DFT results

[OFR2] TiRu6Si5 (Cmmm): mean density of states in a window of roughly ±0.4 eV centred on EF = 0.189 states/eV per atom